Simulation summary

single layer of Ga2S3 adopting an α-In2Se3-type lattice, at -1% biaxial strain, uniform polarization reversal at fixed lattice / HSE06 on r²SCAN+rVV10 geometries (remark: not checked against measurements; not at this method's own saddle) / switching barrier 92.83 meV per 5-atom cell
single layer of In2S3 adopting an α-In2Se3-type lattice, at -4% biaxial strain, uniform polarization reversal at fixed lattice / DFT-PBEsol (remark: not checked against measurements) / switching barrier 6.95 meV per 5-atom cell
single layer of Ga2Se3 adopting an α-In2Se3-type lattice, at +2% biaxial strain, uniform polarization reversal at fixed lattice / HSE06 on r²SCAN+rVV10 geometries (remark: not checked against measurements; not at this method's own saddle) / switching barrier 9.28 meV per 5-atom cell